Formula & Space group & System & Functional & d$_{NN}$(Sc) at the dislocation core [Å] & Löwdin atomic charge of Sc at the dislocation core [e] & Distance r from the core center, most stable site [Å] & Excess Voronoi volume of the lowest-energy site, evaluated in the undecorated dislocation core [%] \\
\hline
W & Im$\bar{3}$m & substitutional Sc on the W site at the 1/2⟨111⟩ 71° mixed dislocation, Burgers vector 1/2⟨111⟩, line along ⟨111⟩, glide plane (110), one defect per 8.2 Å of line & PBEsol & 2.75 & 0.24 & 2.3 & 13.0 \\